Simulation summary

1. amorphous In2O3, O atom (neighbours In at 2.10 Å (which has 5 O), In at 2.15 Å (5 O), In at 2.17 Å (6 O), In at 2.18 Å (6 O)), defect-free, quenched sample 6, 1 eV broadening, energy scale calibrated to ZnO's measured peak: r²SCAN with half a core hole (remark: such values missed their lab check; a learned potential made the glass) photon energy at which the O K-edge absorption cross section first reaches 0.25 Mb 531.82 eV, centre of gravity of the oxygen K-edge X-ray absorption spectrum over 528–548 eV 538.71 eV, O K-edge XAS peak position (1st of 3 peaks) 533.5 eV, E_peak (O K-edge XAS, 2nd of 3 peaks) 538.3 eV, O K-edge absorption peak energy (3rd of 3 peaks) 540.7 eV
2. amorphous In-Ga-Zn oxide (In:Ga:Zn = 1:4:1), O atom (neighbours Ga at 1.82 Å (which has 4 O), Ga at 1.87 Å (4 O), Ga at 2.19 Å (5 O); 2.62 Å from the defect) at an O vacancy (charge +2; the missing O was bonded to 2 Ga and 1 Zn; nearest metals Ga at 1.6 Å, Ga at 2.4 Å, Zn at 2.7 Å, Ga at 3.0 Å and Ga at 3.5 Å), 1 eV broadening, energy scale calibrated to ZnO's measured peak: LAK with a full core hole on r²SCAN geometries (remark: such values missed their lab check; a learned potential made the glass; includes a lasting rearrangement of the glass) photon energy at which the O K-edge absorption cross section first reaches 0.25 Mb 532.24 eV, centre of gravity of the oxygen K-edge X-ray absorption spectrum over 528–548 eV 538.55 eV, O K-edge XAS peak position (1st of 3 peaks) 533.8 eV, E_peak (O K-edge XAS, 2nd of 3 peaks) 535.7 eV, O K-edge absorption peak energy (3rd of 3 peaks) 539.9 eV
3. amorphous indium gallium zinc oxide with an atomic ratio of In:Ga:Zn = 3:1:1, O atom (neighbours In at 2.12 Å (which has 5 O), In at 2.15 Å (5 O), In at 2.18 Å (6 O), In at 2.36 Å (6 O)), defect-free, quenched sample 5, 1 eV broadening, energy scale calibrated to ZnO's measured peak: r²SCAN with half a core hole (remark: such values missed their lab check; a learned potential made the glass) photon energy at which the O K-edge absorption cross section first reaches 0.25 Mb 531.42 eV, centre of gravity of the oxygen K-edge X-ray absorption spectrum over 528–548 eV 538.40 eV, O K-edge XAS peak position (1st of 3 peaks) 533.1 eV, E_peak (O K-edge XAS, 2nd of 3 peaks) 539.6 eV, O K-edge absorption peak energy (3rd of 3 peaks) 546.1 eV
4. InGaZnO₄ quenched into the amorphous state at 270 K ps⁻¹, O atom (neighbours In at 2.03 Å (which has 5 O), In at 2.04 Å (5 O), In at 2.36 Å (6 O); 3.99 Å from the defect) at an O vacancy (charge 0; the missing O was bonded to 1 In, 1 Ga and 2 Zn; nearest metals In at 1.6 Å, Zn at 1.8 Å, Ga at 2.3 Å, Zn at 2.8 Å and Ga at 3.4 Å), 1 eV broadening, energy scale calibrated to ZnO's measured peak: r²SCAN with half a core hole (remark: such values missed their lab check; a learned potential made the glass) photon energy at which the O K-edge absorption cross section first reaches 0.25 Mb 530.82 eV, centre of gravity of the oxygen K-edge X-ray absorption spectrum over 528–548 eV 538.45 eV, O K-edge XAS peak position (1st of 4 peaks) 532.7 eV, E_peak (O K-edge XAS, 2nd of 4 peaks) 535.4 eV, O K-edge absorption peak energy (3rd of 4 peaks) 537.5 eV, X-ray absorption peak energy Ep (O K edge, 4th of 4 peaks) 543.8 eV
5. amorphous indium gallium zinc oxide with an atomic ratio of In:Ga:Zn = 2:1:3, O atom (neighbours Zn at 1.95 Å (which has 4 O), Zn at 1.96 Å (4 O), Zn at 1.96 Å (4 O), In at 2.39 Å (6 O)), defect-free, quenched sample 3, 1 eV broadening, energy scale calibrated to ZnO's measured peak: r²SCAN with half a core hole (remark: such values missed their lab check; a learned potential made the glass) photon energy at which the O K-edge absorption cross section first reaches 0.25 Mb 531.52 eV, centre of gravity of the oxygen K-edge X-ray absorption spectrum over 528–548 eV 538.70 eV, O K-edge XAS peak position (1st of 3 peaks) 534.4 eV, E_peak (O K-edge XAS, 2nd of 3 peaks) 538.1 eV, O K-edge absorption peak energy (3rd of 3 peaks) 545.5 eV
6. a-GaZnO (Ga:Zn = 1:5), O atom (neighbours Zn at 1.95 Å (which has 4 O), Zn at 2.00 Å (4 O), Zn at 2.01 Å (4 O), Zn at 2.02 Å (4 O)), defect-free, quenched sample 3, 1 eV broadening, energy scale calibrated to ZnO's measured peak: LAK with a full core hole on r²SCAN geometries (remark: such values missed their lab check; a learned potential made the glass) photon energy at which the O K-edge absorption cross section first reaches 0.25 Mb 531.96 eV, centre of gravity of the oxygen K-edge X-ray absorption spectrum over 528–548 eV 538.66 eV, O K-edge XAS peak position (1st of 4 peaks) 534.5 eV, E_peak (O K-edge XAS, 2nd of 4 peaks) 536.9 eV, O K-edge absorption peak energy (3rd of 4 peaks) 543.0 eV, X-ray absorption peak energy Ep (O K edge, 4th of 4 peaks) 544.6 eV
7. a-InZnO (In:Zn = 5:1), O atom (neighbours In at 2.14 Å (which has 6 O), In at 2.16 Å (5 O), In at 2.16 Å (6 O), In at 2.32 Å (6 O)), defect-free, quenched sample 1, 1 eV broadening, energy scale calibrated to ZnO's measured peak: LAK with a full core hole on r²SCAN geometries (remark: such values missed their lab check; a learned potential made the glass) photon energy at which the O K-edge absorption cross section first reaches 0.25 Mb 531.43 eV, centre of gravity of the oxygen K-edge X-ray absorption spectrum over 528–548 eV 538.25 eV, O K-edge XAS peak position (1st of 4 peaks) 533.3 eV, E_peak (O K-edge XAS, 2nd of 4 peaks) 536.9 eV, O K-edge absorption peak energy (3rd of 4 peaks) 539.0 eV, X-ray absorption peak energy Ep (O K edge, 4th of 4 peaks) 544.1 eV
8. amorphous In-Ga-Zn oxide (In:Ga:Zn = 5:1:6), O atom (neighbours Zn at 1.85 Å (which has 3 O), Ga at 1.85 Å (4 O), Zn at 2.00 Å (4 O), Zn at 2.40 Å (4 O); 3.93 Å from the defect) at an O vacancy (charge +2; the missing O was bonded to 1 In and 3 Zn; nearest metals Zn at 2.2 Å, In at 2.3 Å, Zn at 2.3 Å, Zn at 2.9 Å and Zn at 3.7 Å), 1 eV broadening, energy scale calibrated to ZnO's measured peak: r²SCAN with a full core hole (remark: such values missed their lab check; a learned potential made the glass; includes a lasting rearrangement of the glass) photon energy at which the O K-edge absorption cross section first reaches 0.25 Mb 532.27 eV, centre of gravity of the oxygen K-edge X-ray absorption spectrum over 528–548 eV 538.60 eV, O K-edge XAS peak position (1st of 3 peaks) 534.7 eV, E_peak (O K-edge XAS, 2nd of 3 peaks) 538.0 eV, O K-edge absorption peak energy (3rd of 3 peaks) 545.0 eV